Calculated properties

SiO2 (amorphous, ordinary density, from bond switching), reaction Si-O + NH3 → Si-NH2 + H-O of one molecule with one Si-O bond, on average for 3 bonds taken as representative by r2SCAN on r2SCAN+rVV10 geometries (remark: barely checked against measurements; the glass is a bond-switching model; probably about 0.2 eV too low, to judge by coupled cluster on molecules; at some sites the attacked bond doesn't fully break; at some sites it includes the molecule's move from another atom, where it may react more easily) -> reaction barrier measured from the molecule's most stable state beside the bond 2.08 eV
otherwise H-passivated Si(001)-2×1 surface with rebonded SB steps, reaction SiH2Cl* + H* → SiH2* + HCl(g) (elimination from an adsorbed fragment; the group's Cl leaves with the other site's H, and its Si atom bonds to that site) at two neighbouring rebonded atoms at a step's foot (Si-SiH2Cl and Si-H), 4.73 nm² simulation cell by ωB97M-V//r2SCAN+rVV10 with a CCSD(T) cluster correction (remark: not checked against measurements) -> ΔE‡ 3.15 eV, activation energy of the reverse reaction starting from the adsorbed products 1.18 eV